DFT results

Within DFT (r2SCAN), AgCuCr₄Se₈ (F4̄3m) is found to have an electronic DOS at the Fermi energy of 0.37 per eV per atom.
Within DFT (r2SCAN), Mg₄NiAg₂ (R3̄m) is found to have an electronic DOS at the Fermi energy of 0.38 per eV per atom.